Simulation summary

| formula | space group | case | method | remark | result |
|---|---|---|---|---|---|
| Re on Hf's site beside a vacancy of S in free-standing monolayer 1T-HfS2 | - | - | r2SCAN+rVV10 | such values missed their lab check | E(+2/+1) - E_VBM 0.60 eV; E_CBM - E(+2/+1) 1.03 eV; position of the +2/+1 defect transition level relative to E_vac -6.11 eV; E(+1/0) - E_VBM 0.94 eV; E_CBM - E(+1/0) 0.69 eV; position of the +1/0 defect transition level relative to E_vac -5.77 eV |
| amorphous SiO2 with 4.1 OH groups/nm² | - | Ta atom (bonded to 5 F, and to O of the surface) of intact adsorbed TaF5, 0.69 nm⁻² coverage | r2SCAN+rVV10 | one small patch, and a learned potential made the glass; the surface is metastable, as it has a lower form | minimum Ta–F bond length 1.84 Å; d_max(Ta–F) 1.92 Å; Ta–O(surf) bond length 2.20 Å; Δz above the uppermost heavy atom of the adsorbate-free surface 2.0 Å |
| gaseous GeCl3(NiPr2) | - | - | PBE0-D3(BJ) | - | molecular dipole moment 3.33 D; HOMO energy, E_HOMO -7.00 eV; computed E_LUMO − E_HOMO 5.57 eV; zero point energy 524.8 kJ mol⁻¹; standard entropy S° at 298 K 526 J/(mol K); strongest IR band position (harmonic) 436 cm⁻¹ |
| rhombohedral antimony(III) telluride | - | Fe on the Sb site (Fe_Sb), best-case growth conditions for incorporation, μ_Fe = -0.1 eV and μ_Sb = -0.18 eV with the elemental standard states as zero | r2SCAN+rVV10 with HSE06 band edges | an unsure finite-size correction; the defect may not keep this charge in a larger cell; not checked against measurements | formation energy (charge -2, Fermi level at VBM) 1.18 eV |
| zinc oxide | P63mc, hexagonal | inversion domain boundary of the type IDB* on (11-20) | PBEsol on r2SCAN geometries | not checked against measurements | fault energy per unit area 187 mJ/m² |
| RhSi | Pnma | B trapped at a vacancy of Si, B next to 6 Rh and 2 Si | PBEsol on rescaled r2SCAN geometries | not checked against measurements | vacancy trapping energy of interstitial boron neglecting zero-point energy (positive when trapping is favorable) 2.62 eV; trapping energy of interstitial boron at the vacancy (positive if trapping is favourable, including r2SCAN zero-point energy) 2.66 eV |
| titanium diboride | P6/mmm, hexagonal | vacancy-assisted Mo migration, replacing titanium, with a titanium-site vacancy as its partner | HSE06 on r2SCAN geometries | not checked against measurements; a hybrid on so coarse a k-mesh is unreliable in a metal; activation energies built on it missed their lab check | migration barrier within the (001) plane 7.49 eV; E_saddle,max (solute hops) − E_min (solute–vacancy pair) 7.49 eV |
| gaseous SiCl(OH) | - | name: chloro(hydroxo)silicon | ωB97M-V//ωB97X-D3(BJ) | not checked against measurements | vertical ionisation energy (VIE) 10.12 eV; first adiabatic ionization energy 9.44 eV; EA (vertical) 0.03 eV; adiabatic electron affinity E_ea 0.32 eV; first VDE of the corresponding monoanion 0.57 eV |
| amorphous indium gallium zinc oxide with an atomic ratio of In:Ga:Zn = 5:1:6 | - | In atom (bonded to 5 O; 3.90 Å from the defect) at an O vacancy (charge +2; the missing O was bonded to 1 In, 1 Ga and 1 Zn; nearest metals Zn at 2.4 Å, Ga at 2.7 Å, In at 2.8 Å, Zn at 3.2 Å and Zn at 3.3 Å) | DFT (r2SCAN) | not checked against measurements; a learned potential made the glass; without the cell's charged background, about 0.2 eV higher per unit of positive charge; with the core hole its sign may differ | initial-state In 1s core-level binding energy shift relative to the In average in the defect-free film -0.15 eV; initial-state In 1s core-level binding energy shift relative to the same atom in the defect-free structure -0.19 eV |
| reaction Ir(acac)3* → Ir(acac)2* + acac* on Al/Ir-terminated IrAl(110) | - | acac: acetylacetonate | rev-vdW-DF2 | this method puts whole depositions too far uphill | ΔE_rxn (species adsorbed separately) -2.44 eV |
| gaseous ZrCl4(OH2)⁺ | - | doublet, cation of: aquatetrachlorozirconium | ωB97X-D3(BJ) | - | shortest central atom–ligand distance d(Zr–Cl) 2.269 Å; longest Zr–Cl distance from the central atom to a ligand 2.464 Å; Zr-O internuclear distance 2.222 Å; narrowest Cl–Zr–Cl angle 64 degrees; widest angle at zirconium between two Zr–Cl bonds 130 degrees; minimum bond angle θ(Cl–Zr–O) 83 degrees |
| H-passivated Si(001)-2×1 | - | gain peak (mostly the antisymmetric stretch of H bonded to Ge and Si) in the infrared difference spectrum (after less before, reacting groups only, field normal to the surface, 20 cm-1 line width) of the step H* + H* → H2(g) (with both atoms from the first of two neighbouring top atoms that aren't dimerised (SiH-H and GeH-H); each site atom also has an outer H), A_cell = 2.4 nm² | r2SCAN+rVV10 | not checked against measurements; this method's intensities are noisy on Si and Ge, and weak ones by twofold or more; the product may have lower forms | height-matched single-line IR intensity gained per simulation cell 7.4 km/mol |
| hydroxyl-covered monoclinic HfO2(-111) with OH densities of 2.3 nm⁻² (terminal) and 2.3 nm⁻² (bridging) | - | O atom (in C2H6HfO2; bonded to C and Hf) of the adsorbed product of the step O-H* + O-Hf(OMe)3* → (O)2Hf(OMe)2* + MeOH (earlier: Hf(OMe)4 monomer binds at O-H and loses OMe as MeOH), 0.76 nm⁻² coverage | HSE06 ΔSCF on r2SCAN+rVV10 geometries | its lab check passed, but had no case like this; the product may have lower forms | O 1s XPS binding energy referred to the vacuum level of the surface before adsorption and calibrated to a single measured peak 536.65 eV; O 1s CLS relative to the substrate component 1.45 eV |
| gas-phase dissociative electron attachment e⁻ + Ti(NMe2)4 → Ti(NMe2)3⁻ + NMe2 | - | - | B2GP-PLYP-D3(BJ)//ωB97X-D3(BJ) | not checked against measurements; a ground state's spin is unsure | 0 K thermochemical limit for the reaction 3.68 eV |
| NH2/H-terminated AlN(10-10) (one NH2 on each surface Al, one H on each surface N) | - | band of the antisymmetric N-H stretch of weakly hydrogen-bonded NH2 bonded to Al and Hf (one mode per cell) at the reacting site after the step N-H* + Hf(NMe2)4 → N-Hf(NMe2)3* + HNMe2, A_cell = 0.9 nm² | r2SCAN+rVV10 | noisy force constants; the product may have lower forms; rough for a hydrogen-bonded group | fundamental frequency in the Morse oscillator model 3287 cm⁻¹ |
| clean Ru(0001) surface | - | reaction Hf(NMe2)4 → Hf(NMe2)3* + NMe2* (Hf(NMe2)4 = tetrakis(dimethylamido)hafnium) at a full inhibitor layer of butanoic acid (bound by nPrCOOH → C4H7O2* + ½ H2; 6.3 per nm²), slab cell with a surface area of 1.57 nm² | optB88-vdW//r2SCAN+rVV10 | not checked against measurements; a structure isn't fully relaxed; a surface atom is drawn up, over an unknown barrier; from a constrained structure, not a true saddle; the inhibitors move aside, over an unknown barrier | transition-state energy referenced to the reactants at infinite separation 6.29 eV; reaction barrier from the adsorbed state 7.05 eV; ΔE‡ shift of the TS level by the inhibitor (inhibited − uninhibited, best site on each) 8.85 eV |
| aqueous-phase germanium–oxygen bond cleavage by HF in germanium modeled as the GeH(GeH3)2–OH cluster | - | adduct-free direct alternative to the lowest reaction path identified, at 1 M etchant with 3 more explicit waters | PBE0-D3(BJ)/SMD//B3LYP-D4 | this method missed its lab check | Gibbs free energy barrier at 25 °C (largest rise from the reactants or any preceding minimum) 67.8 kJ mol⁻¹ |
| the product complex of the gas-phase ligand exchange InF3 + Si2H6 → InHF2 + SiH3SiH2F | - | singlet | ωB97M-V//ωB97X-D3(BJ) | not checked against measurements | 298 K enthalpy referenced to the isolated reactants -164.8 kJ mol⁻¹ |
| gas-phase EI fragmentation SCl3 + e⁻ → [SCl2]⁺ + Cl + 2e⁻ | - | - | ωB97M-V//ωB97X-D3(BJ) | not checked against measurements | 0 K thermochemical limit for the reaction 10.09 eV |
| platinum | Fm-3m, cubic | shear plane (111), shear direction [11-2], remaining stresses zero | DFT (r2SCAN) | a lower, probably false magnetic state was set aside; run without spin, though a magnetic state lies lower at the highest stress | ΔV/V_0 at shear strain γ = 7% 0.2 %; ΔV/V_0 at shear strain γ = 10.5% 0.4 % |
| gas-phase reaction between SiHCl3 and SiF2 yielding the insertion product SiHCl2SiClF2 | - | - | transition-state theory with Eckart tunneling on PW6B95-D3(BJ)//ωB97X-D3(BJ) | the same calculation in ωB97M-V missed its lab check on rates; may be far slower at low pressure | log10 of the bimolecular rate constant in cm³/(molecule·s) at 100 °C (high-pressure limit) -22.7; log10 of the bimolecular rate constant in cm³/(molecule·s) at 200 °C (high-pressure limit) -21.0; log10 of the bimolecular rate constant in cm³/(molecule·s) at 300 °C (high-pressure limit) -19.8; log10 of the bimolecular rate constant in cm³/(molecule·s) at 400 °C (high-pressure limit) -19.0 |
| non-crystalline In-Zn oxide of metal composition In:Zn = 1:3 | - | Zn atom (bonded to 3 O; to 4 O without the defect; 2.76 Å from the defect) at interstitial H (charge -1; as a hydroxyl; nearest metals In at 2.4 Å, Zn at 2.5 Å, Zn at 2.6 Å, Zn at 2.8 Å and Zn at 2.9 Å) | HSE06 on r2SCAN geometries | such values missed their lab check; a learned potential made the glass; it may ionize in a larger cell; metals trap two of the electrons, and in HSE06 such forms are almost never as stable as charge +1; includes a lasting rearrangement of the glass; the sign means little, as η is near 1 | C_Q(⁶⁷Zn) -20.2 MHz |
| atomic O adsorbed on TiN(111), with a full layer of NH in the places of the next N | - | adsorbate density 1.08 nm^-2 | vdW-DF2 | an idealized termination; a bond of the surface opens | shortest O(adsorbate)-Ti(surface) bond length 1.67 Å |
| the gas-phase reaction YCp2F → YCp2 + F | - | - | PBE0-D3(BJ) | - | length of the Y-F bond to the dissociating ligand before dissociation 2.009 Å; Σ(Wiberg-Mayer bond orders) to the leaving ligand 0.76; inverse compliance constant of the breaking bond 271 N/m; net Bader charge on the leaving group in the reactant -0.79 e; ΔE_elec for dissociation into unrelaxed fragments 651 kJ mol⁻¹ |